Calculated properties

Crystal  Symmetry  System  Functional  Remark  Result  experiment
In2Ga2SSe3  Cm  ultrathin sheet, 1L  DFT-r2SCAN  -  hole eff. mass (directional harmonic avg.) 3.659 m_e  -
Sr2CaAsBr3  P4/mmm  -  LAK  -  hole eff. mass (directional harmonic avg.) 0.432 m_e; ΔE_mix vs. Pm-3m Ca3AsBr3 and Pm-3m Sr3AsBr3 18.37 meV/atom  -
Zr2HfPbSi2O12  C2  -  DFT-PBEsol  doubtful  hole eff. mass (directional harmonic avg.) 4.553 m_e  -
3R-MoSe2  R3m  ultrathin sheet, 4 ML  DFT (LDA)  -  hole eff. mass (directional harmonic avg.) 0.882 m_e  -
SnPtS4  P2/m  ultrathin sheet, 2 ML  PBE+D3(BJ)  -  hole eff. mass (directional harmonic avg.) 0.849 m_e  -
Y2AsPO8  I-4m2  -  DFT-PBE  -  hole eff. mass (directional harmonic avg.) 3.518 m_e  -
MgPbO2  P4mm  -  rev-vdW-DF2  doubtful  hole eff. mass (directional harmonic avg.) 1.159 m_e  -
WMo2S6  Cm  ultrathin sheet, 1L  DFT (LDA)  -  hole eff. mass (directional harmonic avg.) 0.538 m_e  -
Hf2SnSiO8  I-4m2  -  LAK  doubtful  hole eff. mass (directional harmonic avg.) 3.491 m_e  -
CdMgZn2S3Se  Cm  -  DFT-PBEsol  -  hole eff. mass (directional harmonic avg.) 0.401 m_e; highest zone-center phonon frequency of the computed cell 346.7 cm-1; ΔE_mix vs. R3m CdZn3S3Se and R3m CdMg3S3Se 5.228 meV/atom  -
HfTiZr2O8  P1  -  DFT-r2SCAN  doubtful  hole eff. mass (directional harmonic avg.) 2.551 m_e  -
Hf3Ge2SiN8  C2/m  -  DFT-PBEsol  doubtful  hole eff. mass (directional harmonic avg.) 0.675 m_e  -
SiC  Imm2  -  DFT (LDA)  doubtful: the gap is so narrow that the bands may be inverted  hole eff. mass (directional harmonic avg.) 0.474 m_e  SiC (6H, P63mc): hole mass = 1 m_e
Ga2Al2SbAs3  Cm  -  DFT (LDA)  doubtful: the gap is so narrow that the bands may be inverted  hole eff. mass (directional harmonic avg.) 0.084 m_e  -
Zn6S2Se3Te  Pm  -  DFT (LDA)  -  hole eff. mass (directional harmonic avg.) 0.234 m_e  -
Ti4Pt4SiGe3  P-43m  -  DFT-PBEsol  -  hole eff. mass (directional harmonic avg.) 0.672 m_e; Hill shear modulus 66.69 GPa; modulus of elasticity (Hill average) 177.0 GPa; highest zone-center phonon frequency of the computed cell 339.0 cm-1; ΔE_mix vs. F-43m TiPtGe and F-43m TiPtSi -1.104 meV/atom; Hill-averaged Poisson ratio 0.327  -
WMoTe4  C2/m  ultrathin sheet, 1L  rev-vdW-DF2  -  hole eff. mass (directional harmonic avg.) 0.552 m_e  -
AlInP6O18  P1  -  DFT-PBE  doubtful  hole eff. mass (directional harmonic avg.) 3.007 m_e  -
In5P4As  R3m  -  DFT-r2SCAN  -  hole eff. mass (directional harmonic avg.) 0.150 m_e  -
InGaSe2  R3m  -  MS2  -  hole eff. mass (directional harmonic avg.) 0.208 m_e  -
HfSSe  P3m1  ultrathin sheet, 1L  DFT-PBE  -  hole eff. mass (directional harmonic avg.) 0.204 m_e  -
SnGeSe2  P2_1/m  -  DFT (LDA)  -  hole eff. mass (directional harmonic avg.) 0.228 m_e  -
BiSbSeTe2  Cm  -  WC  -  hole eff. mass (directional harmonic avg.) 0.260 m_e  -
Cs3RbO4  C2  -  DFT-PBEsol  -  hole eff. mass (directional harmonic avg.) 1.659 m_e; highest zone-center phonon frequency of the computed cell 836.4 cm-1; ΔE_mix vs. Immm CsO and Immm RbO 3.933 meV/atom  -